formula, space group, functional, remark, ZrFeCo4–ZrRuCo4 mixing energy (F-43m endmembers as reference) [meV atom⁻¹]
Zr2FeRuCo8, No. 115, SOGGA11, doubtful: it includes the strain energy of another functional's geometry, 1.036
Zr4FeRu3Co16, No. 215, SOGGA11, doubtful: it includes the strain energy of another functional's geometry, 0.753